When chromous orthosilicate in Fddd is calculated with PBE+U, the density is 4.00 g/cm³.